First-principles data

Crystal; Case; Theory; Lowest unoccupied level of the slab (after the step, with any gaseous product gone, relative to vacuum) [eV]
OH-terminated α-cristobalite SiO2(101) with 4.9 OH nm⁻² as single silanols; "reaction O-Si(SiCl3)Cl2* + glycol → O-Si(SiCl3)Cl(OCH2CH2OH)* + HCl (co-reactant's ligand exchange; following O-H* + Si2Cl6 → O-Si(SiCl3)Cl2* + HCl; the grafted Si is bonded to one O of the surface; SiCl3 = trichlorosilyl), simulation cell of area 1.63 nm²"; HSE06-D3(BJ)//r²SCAN+rVV10; -1.18